r2SCAN+rVV10 run on tetragonal Pt3Cu2Al3 in P4mm, Co at the Cu position (next to 8 Al and 4 Pt), site fraction 1/8 finished: D(E) averaged from about 0.4 eV below to about 0.4 eV above EF = 0.361 states/eV per atom
r2SCAN meta-GGA run on orthorhombic Pd3Se2 in Cmcm, S at the Se position (8-fold site), site fraction 1/12 finished: D(E) averaged from about 0.4 eV below to about 0.4 eV above EF = 0.591 states/eV per atom
DFT (PBEsol) run on orthorhombic CoCu5Pd3 in Imm2 finished: D(E) averaged from about 0.4 eV below to about 0.4 eV above EF = 0.782 states/eV per atom, spin polarization P close to the Fermi level = -55.10 %, largest local magnetic moment (spin contribution) = 1.752 Bohr magnetons, formation energy referenced to the I4/mmm phases of CoPd8 and CoCu8 = -55.83 meV atom⁻¹
OFR2 run on UAgCu4 in F-43m, In substituting for Ag, 25% In (remark: not the ground state) finished: D(E) averaged from about 0.4 eV below to about 0.4 eV above EF = 0.889 states/eV per atom, spin polarization P close to the Fermi level = 55.46 %, total magnetization of the cell = 8.207 Bohr magnetons, largest local magnetic moment (spin contribution) = 2.034 Bohr magnetons
r2SCAN+rVV10 run on ScMnFe4 in F-43m, Ru substituting for Fe, 1 in 16 finished: D(E) averaged from about 0.4 eV below to about 0.4 eV above EF = 0.989 states/eV per atom, spin polarization P close to the Fermi level = -37.43 %, total magnetization of the cell = 47.25 Bohr magnetons, largest local magnetic moment (spin contribution) = 3.788 Bohr magnetons
DFT (PBEsol) run on Pt2BiSbSe2 in Pm (remark: doubtful: the average over energy may be far from the value at the Fermi level itself, and can even change the other way) finished: D(E) averaged from about 0.4 eV below to about 0.4 eV above EF = 0.442 states/eV per atom
r2SCAN+SOC run on tetragonal Ti3TaRu2 in P4/mmm finished: D(E) averaged from about 0.4 eV below to about 0.4 eV above EF = 0.610 states/eV per atom
MS1 run on tetragonal RhHg2 in P4/mmm finished: D(E) averaged from about 0.4 eV below to about 0.4 eV above EF = 0.416 states/eV per atom
r2SCAN+SOC run on Ca2AgAl7 in P4mm, Mg substituting for Ag, 1 in 4 finished: D(E) averaged from about 0.4 eV below to about 0.4 eV above EF = 0.232 states/eV per atom
r2SCAN+rVV10 run on tetragonal Zr2Si2TeSe in P4mm, In at the Si position, site fraction 1/8 finished: D(E) averaged from about 0.4 eV below to about 0.4 eV above EF = 0.236 states/eV per atom
r2SCAN meta-GGA run on tetragonal YHfGe in P4/nmm, Sc at the Hf position, site fraction 1/8 finished: D(E) averaged from about 0.4 eV below to about 0.4 eV above EF = 0.699 states/eV per atom
HISS run on tetragonal SrPt2GaGe in P4/nmm, neutral Pt vacancy (4-fold site), 30-atom supercell finished: D(E) averaged from about 0.4 eV below to about 0.4 eV above EF = 0.430 states/eV per atom
r2SCAN meta-GGA run on hexagonal YbNi5 in P6/mmm, Pt at the Ni position (8-fold site), site fraction 1/30 (remark: 4f moments left out) finished: D(E) averaged from about 0.4 eV below to about 0.4 eV above EF = 1.004 states/eV per atom, spin polarization P close to the Fermi level = -61.02 %, total magnetization of the cell = 14.75 Bohr magnetons, largest local magnetic moment (spin contribution) = 0.577 Bohr magnetons
r2SCAN+rVV10 run on φ-AgIn2, Ga at the Ag position, site fraction 1/8 finished: D(E) averaged from about 0.4 eV below to about 0.4 eV above EF = 0.342 states/eV per atom
TM run on tetragonal BaPt2Cd4 in P42/mnm, Hg at the Cd position, site fraction 1/16 finished: D(E) averaged from about 0.4 eV below to about 0.4 eV above EF = 0.376 states/eV per atom
DFT-LDA run on rhombohedral Hf3Ti4C2N5 in R3m finished: D(E) averaged from about 0.4 eV below to about 0.4 eV above EF = 0.336 states/eV per atom
HSE06 hybrid DFT run on hexagonal Au3Ag2In3 in P63/mcm, Zn at the Ag position, site fraction 1/8 finished: D(E) averaged from about 0.4 eV below to about 0.4 eV above EF = 0.245 states/eV per atom
HSE06 hybrid DFT run on orthorhombic HfV2P in Cmcm, neutral B in an interstitial position, 24-atom supercell finished: D(E) averaged from about 0.4 eV below to about 0.4 eV above EF = 0.354 states/eV per atom
vdW-DF-cx run on VNi2Al in Fm-3m, Hg substituting for Al, 1 in 8 finished: D(E) averaged from about 0.4 eV below to about 0.4 eV above EF = 1.027 states/eV per atom
optPBE-vdW run on cubic Ra2ScWO6 in Fm-3m finished: D(E) averaged from about 0.4 eV below to about 0.4 eV above EF = 0.283 states/eV per atom
HSE06 hybrid DFT run on tetragonal Ta3Nb2 in I4/mmm, Sc at the Ta position (next to 4 Nb and 4 Ta), site fraction 1/15 finished: D(E) averaged from about 0.4 eV below to about 0.4 eV above EF = 1.085 states/eV per atom
rev-vdW-DF2 run on trigonal ZrRuAl in P31m, neutral Zr-on-Al antisite defect, 27-atom supercell finished: D(E) averaged from about 0.4 eV below to about 0.4 eV above EF = 0.665 states/eV per atom
rMS-RPBEl run on tetragonal CaIrPtSi2 in P4/nmm, neutral Ca vacancy, 30-atom supercell finished: D(E) averaged from about 0.4 eV below to about 0.4 eV above EF = 0.377 states/eV per atom
DFT (PBEsol) run on tetragonal Ru2CoCu2Al5 in P4mm, neutral Al-on-Ru antisite defect (next to 8 Al, 1 Co and 5 Ru), 40-atom supercell finished: D(E) averaged from about 0.4 eV below to about 0.4 eV above EF = 0.298 states/eV per atom, spin polarization P close to the Fermi level = 1.33 %, total magnetization of the cell = 1.679 Bohr magnetons, largest local magnetic moment (spin contribution) = 0.529 Bohr magnetons
HSE06 hybrid DFT run on FeIr6Pt in P4/mmm, neutral Fe vacancy, 32-atom cell finished: D(E) averaged from about 0.4 eV below to about 0.4 eV above EF = 0.800 states/eV per atom, spin polarization P close to the Fermi level = 2.44 %, largest local magnetic moment (spin contribution) = 3.657 Bohr magnetons
HSE12 run on trigonal Pt2In3 in P-3m1, As at the Pt position, site fraction 1/12 finished: D(E) averaged from about 0.4 eV below to about 0.4 eV above EF = 0.197 states/eV per atom
HISS run on hexagonal LaRh2Zn3 in P6/mmm, Pt at the Rh position, site fraction 1/12 finished: D(E) averaged from about 0.4 eV below to about 0.4 eV above EF = 0.368 states/eV per atom
HSEsol run on orthorhombic Ag2HgGeS2Te2 in Fmm2, Br at the Te position, site fraction 1/8 finished: D(E) averaged from about 0.4 eV below to about 0.4 eV above EF = 0.141 states/eV per atom
HSE12s run on hexagonal MgLaSn in P-62m finished: D(E) averaged from about 0.4 eV below to about 0.4 eV above EF = 0.697 states/eV per atom
r2SCAN meta-GGA run on cubic ScAgZn2 in F-43m, Mg at the Ag position, site fraction 1/8 finished: D(E) averaged from about 0.4 eV below to about 0.4 eV above EF = 0.367 states/eV per atom
optB88-vdW run on tetragonal TaMo3 in P4/mmm, neutral Mo vacancy (site 3 of 4), 32-atom supercell finished: D(E) averaged from about 0.4 eV below to about 0.4 eV above EF = 0.708 states/eV per atom
DFT-LDA run on WSi4C5 in P3m1 finished: D(E) averaged from about 0.4 eV below to about 0.4 eV above EF = 0.204 states/eV per atom